When gaseous NbCl4(SMe) (name: tetrachloro(methanethiolato)niobium) is calculated with ωB97M-V//ωB97X-D3(BJ), the energy of the relaxed cation relative to the cation at the neutral geometry is -0.89 eV and the energy of the optimised anion relative to the vertically formed anion is -0.38 eV.

We ran ωB97M-V//ωB97X-D3(BJ) on the gas-phase dissociation InMe(SMe)⁻ → In(SMe)⁻ + CH3 (remark: not checked against measurements) and found that its ΔE of dissociation at 0 K is 2.31 eV.

We ran hybrid DFT (HSE06) on a Zn-on-Y substitution (ZnY) in cubic yttrium(III) oxide (most favourable atomic arrangement for each defect charge) (remark: not checked against measurements) and found that its change in defect formation energy at -1.5% volumetric strain under hydrostatic deformation, charge state -1, Fermi level at the VBM is -75 meV, its strain-induced change in formation energy of the defect in charge state -1 with the Fermi level at the valence band maximum, most favourable orientation, (001) biaxial strain of -2% is -160 meV, its formation energy at -1% strain under [110] uniaxial stress relative to the unstrained crystal, charge state -1, energetically most favourable orientation, Fermi level at the valence band maximum is -46 meV and its formation energy at +1% strain under [110] uniaxial stress relative to the unstrained crystal, charge state -1, energetically most favourable orientation, Fermi level at the valence band maximum is -9 meV.

We ran DFT (r2SCAN) on the Fe-N pair (Fe_Ga–Nᵢ) in gallium mononitride (GaN) (charge -1, Cs symmetry, local vibrational mode: the highest of 3, mainly a stretch of N-N) and found that its harmonic frequency is 1141 1/cm, its localised-mode wavenumber in the harmonic approximation for ¹⁵N rather than ¹⁴N on the defect's N site is 1123 1/cm and its harmonic vibrational wavenumber after ¹⁴N → ¹⁵N isotopic substitution of one N atom 1.40 Å from the defect's N is 1123 1/cm.

When ruthenium (10-10) surface, bare before adsorption, with 26.2 × 10¹⁴ O atoms/cm² adsorbed (0.92 nm² surface cell) is calculated with r²SCAN+rVV10 (remark: a rebuilt layer, which a real surface needn't reach; r2SCAN+rVV10's magnetism here may be an artefact), the mean QTAIM (Bader) atomic charge of added O bonded to 3 Ru is -0.88 e and the d(O-Ru), mean for added O bonded to 3 Ru is 2.013 angstrom.

We ran RPBE//rev-vdW-DF2 on the reaction Mo(NH3)(PF3)* → Mo(NH2)(PF3)* + H* on Mo/N-terminated β-Mo2N(001) (remark: this method puts whole depositions too far uphill) and found that its reaction energy with each species adsorbed separately is -0.55 eV.

When an In atom (bonded to 6 O; 3.32 Å from the defect) at an O vacancy holding one H (charge -1; as H on metal; the missing O was bonded to 3 In and 1 Ga; nearest metals In at 1.6 Å, In at 1.7 Å, In at 2.5 Å, In at 3.3 Å and In at 3.4 Å) in amorphous 4:1:1 indium-gallium-zinc oxide is calculated with DFT (r2SCAN) (remark: not checked against measurements; a learned potential made the glass; it may ionize in a larger cell; metals trap two of the electrons, and in HSE06 such forms are almost never as stable as charge +1; without the cell's charged background, about 0.2 eV higher per unit of positive charge; with the core hole its sign may differ), the initial-state ΔBE(In 1s) vs. the In mean in the defect-free film is 0.03 eV and the initial-state indium 1s core-electron binding energy minus that of the same atom without the defect is -0.09 eV.

We ran rev-vdW-DF2//r²SCAN+rVV10 on the reaction N (adatom) + As (top layer) → N (top layer) + As (adatom) (an adatom's exchange into the top layer) on clean InAs(110) (1.57 nm² cell) (remark: not checked against measurements) and found that its energy change of the reaction is 0.24 eV and its reaction energy for forming the product at the most favourable site found is -0.10 eV.

When the reaction Cu(cyclo[CCHCHCHCH])* → Cu* + cyclo[CCHCHCHCH]* on Al-terminated θ-CuAl2(001) is calculated with rev-vdW-DF2 (remark: this method missed its lab check; the saddle has no imaginary mode on a rigid slab; the surface itself rearranges), the activation barrier relative to the adsorbed reactant is 0.16 eV.

We ran hybrid DFT (HSE06) on an N vacancy near the interface of Si2N2O on Si(001) (0.4 Å into the Si from interface 2, at a site bonded to 3 Si) (remark: one site in one model; shallow levels aren't counted) and found that its q for all EF within the Si band gap is 1 e.

We ran r²SCAN-D4/SMD//B3LYP-D4 on the aqueous cleavage of the Si-N bond of Si(NHSiH3)(NH2)2-NHSiH3 (a cluster model of silicon nitride) by F⁻ (3 further explicit waters, etchant at 1 mol/L, associative path) (remark: this method missed its lab check; the change with temperature is unreliable; ωB97M-V's Si-N barriers are far below those from measured etch rates) and found that its log10 of the reaction rate per bond in 1/s from the Eyring equation at 80 °C with 1 M etchant is 0.3.

We ran HSE06+D3(BJ)//r²SCAN+rVV10 on monolayer MoS₂ with an adsorbed Mn_6 cluster (no reaction with the surface) (remark: the same calculation in r2SCAN+rVV10 missed its lab check; the program warned about an electronic state) and found that its energy of the heaped or upright form less the flat-lying form is 0.59 eV.

We ran r²SCAN + T-matrix and Boltzmann transport on an O interstitial defect (Oᵢ) in cubic boron nitride (neutral, defect concentration 1 × 10²⁰ cm⁻³) (remark: this method missed its lab check) and found that its average rate of phonon scattering by defects at 3 THz is 0.25 ns⁻¹, its average rate of phonon scattering by defects at 4 THz is 0.96 ns⁻¹, its average rate of phonon scattering by defects at 6 THz is 12 ns⁻¹, its average rate of phonon scattering by defects at 8 THz is 180 ns⁻¹, its average rate of phonon scattering by defects at 12 THz is 91 ns⁻¹ and its average rate of phonon scattering by defects at 16 THz is 100 ns⁻¹.

When a Hf-on-Al substitution (HfAl) in aluminium nitride (AlN) (most favourable atomic arrangement for each defect charge) is calculated with hybrid DFT (HSE06) (remark: not checked against measurements), the lowest eigenvalue of the elastic dipole tensor in charge state 0 (positive for lattice expansion) is 11.1 eV, the intermediate principal elastic dipole component, charge 0 (sign convention: positive = expansive) is 12.8 eV and the highest principal component of the elastic dipole tensor, P_max (charge state 0, positive for expansion of the host) is 14.2 eV.

When the RuH(PF₃)₂ + H channel of gas-phase RuH₂(PF₃)₂ dissociation is calculated with ωB97M-V//ωB97X-D3(BJ) (remark: not checked against measurements), the bond dissociation energy (BDE) at 0 K is 3.00 eV.

We ran r²SCAN-D4//ωB97X-D3(BJ) on the gas-phase dissociative ionization e⁻ + Mg(OH)(OtBu) → Mg(OtBu)⁺ (rearranged) + OH + 2 e⁻ (remark: not checked against measurements) and found that its thermochemical threshold Eth(0 K) is 11.52 eV.